First-principles data

SnTi2SrO6 in Fm-3m, #225 by PBEsol (remark: doubtful) => hole mass (harmonic mean over directions) 0.691 m_e
WS2, sheet, +0.5% biaxial strain in its plane by PBE (remark: doubtful) => hole mass (harmonic mean over directions) 2.393 m_e
W2ZnCdO8 in P2, #3, +1.5% (010) biaxial strain by PBEsol (remark: doubtful) => hole mass (harmonic mean over directions) 1.478 m_e
Sn2LaKO6 in P4/mmm, #123, +2% (110) biaxial strain by PBEsol+SOC => hole mass (harmonic mean over directions) 1.693 m_e, energy relative to the unstrained cell 9.666 meV/atom, mean in-plane stress, positive in tension 5.607 GPa
PtRb2C2 in P-3m1, #164, in the K2PtC2 lattice by PBEsol (remark: doubtful) => hole mass (harmonic mean over directions) 0.327 m_e
marcasite-type FeP2 in Pnnm by PBE (remark: doubtful) => hole mass (harmonic mean over directions) 1.669 m_e
Lu2ScAlO6 in I4/m by PBE (remark: doubtful) => hole mass (harmonic mean over directions) 1.079 m_e
InGa7Te3Se5 in P3m1 by PBE+D3(BJ) (remark: doubtful: the gap is so narrow that the bands may be inverted) => hole mass (harmonic mean over directions) 0.108 m_e
PbMgS2 in R3m, #160 by WC => hole mass (harmonic mean over directions) 0.742 m_e
ordered Hg0.5Zn0.5S in P6_3mc, #186, +2.25% uniaxial strain parallel to [1-100] by r2SCAN => hole mass (harmonic mean over directions) 0.278 m_e, energy relative to the unstrained cell 2.067 meV/atom, uniaxial stress, positive in tension 1.309 GPa
Ga3P2As in P3m1, #156, +1.6% (0001) biaxial strain by LDA+SOC => hole mass (harmonic mean over directions) 0.135 m_e
CsCNS in Pnma, #62, +1% (001) biaxial strain by PBEsol (remark: doubtful) => hole mass (harmonic mean over directions) 4.989 m_e
SnHfMg2O6 in I4/m, #87 by PBE (remark: doubtful) => hole mass (harmonic mean over directions) 1.443 m_e
silicon(IV) oxide (SiO2) in P6_222, #180, -1% (11-20) biaxial strain by r²SCAN+D4 (remark: doubtful) => hole mass (harmonic mean over directions) 2.407 m_e
BeBrCl in Pbam, #55, -1% uniaxial strain parallel to [001] by PBE+D3(BJ) => hole mass (harmonic mean over directions) 2.159 m_e, energy relative to the unstrained cell 0.459 meV/atom, uniaxial stress, positive in tension -0.541 GPa
ordered Sn0.2Si0.8C in I-4m2, #119 by PBE (remark: doubtful) => hole mass (harmonic mean over directions) 0.531 m_e